Simulation summary

Crystal, Space group, Functional, Formation enthalpy [eV atom⁻¹]
NbMg4S4O, "Cm, no. 8", r²SCAN, -1.49